{"compound": "Hf₂SnSe₅Te", "space_group": "Cm", "system": "isolated sheet, thickness of 2 layers", "method": "r²SCAN+rVV10", "remark": "doubtful", "valence band maximum below the vacuum level [eV]": 5.7}
{"compound": "LaTaN2O", "space_group": "Pmc21", "system": "(110) surface, 9.9 Å film", "method": "optB88-vdW", "valence band maximum below the vacuum level [eV]": 5.5}
{"compound": "ordered GeS₀.₅Te₀.₅", "space_group": "P2₁/m", "system": "(110) surface, 6.6 Å thin film", "method": "r2SCAN", "valence band maximum below the vacuum level [eV]": 5.2}
{"compound": "SrO", "space_group": "P6₃/mmc", "system": "(101̄1) surface, 6.0 Å thin film", "method": "HSE06", "valence band maximum below the vacuum level [eV]": 5.3}